DFT results

| compound | space group | functional | result |
|---|---|---|---|
| L12 LiAl3 | - | r²SCAN | V/N 16.0 Å³ per atom |
| HgBeTe2 | #122 | r²SCAN | enthalpy of formation -0.31 eV per atom |